Within r2SCAN, BN (space group P-6m2) (+1.5% biaxial strain in the (0001) plane) is found to have a CBM effective mass of 0.83 m0.